Computed values

At the DFT (r2SCAN) level, an In atom (bonded to 5 O; 3.96 Å from the defect) at an O vacancy (charge 0; the missing O was bonded to 2 In and 1 Ga; nearest metals Ga at 1.6 Å, In at 1.8 Å, In at 2.4 Å, Ga at 3.4 Å and In at 3.6 Å) in amorphous InGaZnO4 of low density (4.75 g/cm³) (remark: such values missed their lab check, which had only other elements; a learned potential made the glass) shows a ¹¹⁵In C_Q of 230 MHz and a quadrupolar asymmetry parameter η_Q of 0.58.